First-principles data

SCAN run on Al3Ga3P2As3Sb in Cm (remark: doubtful: it includes the strain energy of another functional's geometry) finished: formation energy referenced to the Cm phases of Ga6P2As3Sb and Al6P2As3Sb = -2.459 meV per atom